Calculated properties

formula & space group & functional & average DOS within approximately ±0.4 eV of the Fermi level [states/eV per atom] \\
\hline
MoRu$_5$ & P-6m2 & LDA & 0.889 \\